* hexagonal Mg2Ni (P6222, no. 180), at 20 GPa: EAM (force field) (remark: doubtful: it relaxed to a cell whose proportions differ from the given one's by over 8%) volume 16 Å^3/atom
* hexagonal B2NP (P-6m2, no. 187): rev-vdW-DF2 C33 34.51 GPa, C44 10.58 GPa